Calculated properties

We ran r2SCAN on Nb$_2$IrGa$_3$ (P6$_3$/mmc) and found that its cell volume per atom is 15 A^3/atom.